Simulation summary

Crystal	Space group	Method	Volume [Å³ per atom]
Sc5Y	P-62m, No. 189	DFT-r2SCAN	26.3